- Ag2ZnSiS4 in I-4, tetragonal: hybrid DFT (HSE06) (remark: without LO-TO splitting) highest zone-center phonon frequency 504 cm⁻¹
- Ti4Cr in I4/m, tetragonal: hybrid DFT (HSE06) volume 16.1 Å³ per atom
- ordered In0.5Al0.5P0.25As0.75 in Cm, monoclinic: DFT (r2SCAN) lattice constant a 13.70 Å, lattice constant b 4.115 Å, lattice constant c 7.153 Å, density 4.513 g/cm³, mean distance to the nearest neighbour 2.471 Å, β of the conventional cell 100.0 °
- TiCuIn in P63/mmc, hexagonal: DFT (PBEsol) volume 16.2 Å³ per atom
- CrSbF6 in R-3, rhombohedral, +3% shear deformation between [1-100] and [0001]: DFT (PBEsol) lowest optical phonon at the zone centre (negative if imaginary) 84.56 cm⁻¹
- Ti3Mn3IrRh2Sn3 in Imm2, orthorhombic: DFT (PBEsol) formation energy -0.47 eV per atom
- GaAlN2 in Pmm2: DD-r²SCANH calculated smallest direct gap 4.630 eV
- FeGa in Cmcm, orthorhombic: WC (remark: not the ground state) net magnetic moment 0.95 μB per atom
- ordered Mg0.25Cd0.75S0.5Se0.5 in R3m, rhombohedral, +2% (0001) biaxial strain: DFT (r2SCAN) volume 21.5 Å³ per atom
- NbMo3Se2Te6 in P3m1, trigonal: r²SCAN+rVV10+SOC net magnetic moment 0.07 μB per atom
- ordered SnSe0.5S0.25Te0.25 in Cmmm, orthorhombic: SevenNet-l3i5 (machine-learned potential) (remark: without LO-TO splitting) highest zone-center phonon frequency 149 cm⁻¹
- BaCu2TiS3Se in P1, triclinic: DFT (r2SCAN) formation energy -1.29 eV per atom